First-principles data

SevenNet-l3i5 (machine-learned potential) gives Heusler UNi2In (+2.4% isotropic strain within the (001) plane) an energy relative to the unstrained cell of 10.36 meV/atom and a mean in-plane stress, positive in tension of 4.059 GPa.
PBEsol predicts that SrZrN2 (I-42d, tetragonal) has a mean electron effective mass of 0.55 m_e.
HSE06 gives Zr4AsSe5 (C2/m) (+2.4% biaxial strain in the (001) plane) a density of states within about 0.2 eV of the Fermi level of 0.326 states/eV per atom, an energy relative to the unstrained cell of 12.67 meV/atom and a mean in-plane stress, positive in tension of 3.450 GPa.
vdW-DF-cx gives MnNiCl6 (P-31m, trigonal) a calculated band gap of 0.48 eV.
PET-MAD-S 1.6 (machine-learned potential) gives SrPbW2S8 (I-4, tetragonal) a bulk modulus of 40 GPa.
MS-PBEl gives Ag2CuSnS4 (I-42m) (remark: doubtful: it includes the strain energy of another functional's geometry) a formation energy of -0.13 eV/atom.
PBEsol gives CaLaGdCu6 (P-6m2, hexagonal) a net magnetic moment of 0.81 μB/atom.
HSE06 predicts that MgZn3Se3Te (Amm2) has a volume of 25.4 Å³/atom.
r²SCAN+SOC predicts that VRuFeIn (F-43m, cubic) (using the TaRuFeIn cell parameters) (remark: doubtful: the cells may be in different spin or electronic states, so their differences needn't come from the stated change) has a calculated band gap of 0.00 eV.
HSE06 gives TlAu2BiCl6 (R-3) (remark: doubtful: it relaxed to a cell whose proportions differ from the given one's by over 8%) a calculated band gap of 3.39 eV.
r2SCAN gives Cd5Hg2Te7 (R3m, rhombohedral) (-1.5% isotropic strain within the (0001) plane) a volume of 34.7 Å³/atom.
HSE06 predicts that In2Ga3P5 (Imm2, orthorhombic) has a mean electron effective mass of 0.11 m_e.
r2SCAN gives Nb2Rh2AlSb (I-42d, tetragonal) a calculated smallest direct gap of 0.393 eV.
BEEF-vdW gives InGaSe3 (R3m, rhombohedral) a density of states within about 0.2 eV of the Fermi level of 0.255 states/eV per atom.
PBEsol+D3(BJ) predicts that C4H4As8 (P2_1/c, monoclinic) (remark: doubtful: it includes the strain energy of another functional's geometry) has a formation energy of 0.34 eV/atom.
PET-MAD-S 1.6+D3(BJ) (machine-learned potential) gives Na2MgTiS4 (I-42m, tetragonal) a formation energy of -1.55 eV/atom.
PBEsol gives MoMnNi2 (I4/mmm, tetragonal) a volume of 11.7 Å³/atom.
SCAN+rVV10 predicts that Co2Ag3Ir3 (Amm2) (remark: doubtful: it includes the strain energy of another functional's geometry) has a formation energy of 0.35 eV/atom.
MACE-MPA-0 (machine-learned potential) gives In6AlGaP8 (Amm2) a formation energy of -0.30 eV/atom.
r2SCAN gives In2AsSb (Pmn2_1, orthorhombic) a volume of 31.8 Å³/atom.
MACE-MPA-0 (machine-learned potential) predicts that Ga4NAs2Sb (R3m, rhombohedral) (remark: without LO-TO splitting) has a highest zone-center phonon frequency of 528 cm-1.
HSE06 predicts that Ni2AuIn4 (R-3m, rhombohedral) (remark: doubtful: it includes the strain energy of another functional's geometry) has a formation energy of -0.17 eV/atom.
PBEsol gives Rh3Zn2 (R-3m, rhombohedral) a volume of 13.6 Å³/atom.
HSE06 predicts that 4H-SiC (P6_3mc, hexagonal) ([1-100], [0001] shear strain component = +1.2%) has a calculated band gap of 3.13 eV. Experiment gives unstrained SiC (4H, P63mc) a band gap of 3.2 eV (300 K).